SmS (Fm-3m) by GGA-PBEsol => Hubbard-I promotion energy of an f electron into empty conduction states 6.2 eV